monoclinic Cs3RbAg2PAs [Pm, #6]
functional: HSE
energy of mixing from Cs4Ag2PAs and Rb4Ag2PAs in the Amm2 structure: 2.861 meV/atom